{"compound": "thermal ALD of NiSi on Ni/Si-terminated NiSi(111) from Ni(iPr-amd)2, then SiH2Cl2", "system": "doses: 10 Pa for 2 s then 100 Pa for 10 s, with 5 s purges, iPr-amd: N,N'-diisopropylacetamidinate", "method": "a mean-field microkinetic model on rev-vdW-DF2 (worse than guessing on published processes)", "remark": "this model missed its lab check; growth from the precursor alone may be false; the precursor already loosens a ligand as it lands; the model has no sink for the precursor's carbon, so any that stays limits growth; some by-products' volatility is assumed; no growth of NiSi, with solid C favoured; that may be false, as this functional puts deposition too far uphill", "net growth per cycle of nickel at a deposition temperature of 200 °C [atoms/nm²]": 0.00, "net growth per cycle of silicon at a deposition temperature of 200 °C [atoms/nm²]": 0.00, "net growth per cycle of nickel at a deposition temperature of 300 °C [atoms/nm²]": 0.00, "net growth per cycle of silicon at a deposition temperature of 300 °C [atoms/nm²]": 0.00}
{"compound": "thermal ALD of Ni2Si on Ni-terminated δ-Ni2Si(100) (axes b < a < c) from NiCp2, then SiHCl3, then H2", "system": "doses: 10 Pa for 2 s then 100 Pa for 10 s then 100 Pa for 10 s, with 5 s purges", "method": "a mean-field microkinetic model on optB88-vdW//rev-vdW-DF2 (worse than guessing on published processes)", "remark": "this model missed its lab check; the model has no sink for the precursor's carbon, so any that stays limits growth; some by-products' volatility is assumed; self-limited growth", "net growth per cycle of nickel at a deposition temperature of 200 °C [atoms/nm²]": 1.5, "net growth per cycle of silicon at a deposition temperature of 200 °C [atoms/nm²]": 0.77, "net growth per cycle of nickel at a deposition temperature of 400 °C [atoms/nm²]": 2.1, "net growth per cycle of silicon at a deposition temperature of 400 °C [atoms/nm²]": 1.0}